HSE06 gives BeMg4SSe4 in R3m a theoretical energy gap of 3.6 eV.
PBEsol0 predicts that Cs$_2$AgRhCl$_6$ in Fm-3m has a theoretical energy gap of 3.0 eV.
evGW@r2SCAN gives GeSn$_3$O$_8$ in Pmmm a theoretical energy gap of 3.3 eV.
r2SCAN predicts that Cd3HgSe2Te2 in P3m1 has a theoretical energy gap of 0.3 eV.
AM05 gives CuSbTe$_2$ in Pnma a theoretical energy gap of 0.3 eV.
PBEsol0 predicts that Mg$_2$BeS$_3$ in Cc has a theoretical energy gap of 5.0 eV.
r2SCAN+rVV10 gives Fe$_2$Mn$_2$Al in R-3m a theoretical energy gap of 0.0 eV.
SCAN0 predicts that NaScBi$_2$O$_6$ in R3 has a theoretical energy gap of 2.6 eV.